crystal; system; method; remark; result
amorphous InGaZnO4 (cooled at 3 K/ps); "O atom (bonded to 2 In and 1 Zn; 3.86 Å from the defect) at an O vacancy holding one H (charge -1; as H on metal; the missing O was bonded to 2 Ga and 1 Zn; nearest metals Ga at 1.6 Å, Zn at 1.7 Å, Ga at 2.1 Å, Ga at 3.1 Å and Zn at 3.5 Å)"; HSE06 on r²SCAN geometries; "such values missed their lab check; a learned potential made the glass; it may ionize in a larger cell; metals trap two of the electrons, and in HSE06 such forms are almost never as stable as charge +1"; quadrupole coupling C_Q of ¹⁷O 5.75 MHz
amorphous In-Ga-Zn oxide (In:Ga:Zn = 2:1:1); O atom (bonded to 1 In, 1 Ga and 1 Zn at 1.82 to 2.08 Å) (the lower in coupling of 2 such), defect-free, quenched sample 2; r2SCAN meta-GGA; "such values missed their lab check; a learned potential made the glass; the sign means little, as η is near 1"; "quadrupole coupling C_Q of ¹⁷O -5.11 MHz; field-gradient asymmetry η 0.97"
a-InGaZnO (In:Ga:Zn = 1:3:2); "O atom (bonded to 1 In and 2 Ga; 3.33 Å from the defect) at an O vacancy (charge 0; the missing O was bonded to 2 In, 1 Ga and 1 Zn; nearest metals In at 1.4 Å, Ga at 1.6 Å, In at 2.5 Å, Zn at 2.6 Å and Ga at 3.7 Å)"; LAK on r²SCAN geometries; "such values missed their lab check; a learned potential made the glass"; quadrupole coupling C_Q of ¹⁷O 4.11 MHz
a-InGaZnO (In:Ga:Zn = 1:1:2); "O atom (bonded to 1 In and 3 Zn; 3.55 Å from the defect) at interstitial H (charge +1; as a hydroxyl; nearest metals Zn at 2.4 Å, Zn at 2.6 Å, Zn at 2.9 Å, In at 2.9 Å and In at 3.4 Å)"; HSE06 on r²SCAN geometries; "such values missed their lab check; a learned potential made the glass; the sign means little, as η is near 1"; quadrupole coupling C_Q of ¹⁷O -1.16 MHz